Computed values

## Rb₄Mn₃F₁₀ (rubidium manganese fluoride) (I4/mmm)
HSE06 hybrid DFT results
sizes of the largest moments within atomic spheres (Mn): 4.27 μB

## Ta4ZnSi (I422)
r2SCAN meta-GGA results
shear modulus: 139 GPa
Young's modulus: 343 GPa
Poisson ratio: 0.23
density: 13.9 g/cm³
hydrostatic bulk modulus: 215 GPa
universal anisotropy index: 0.18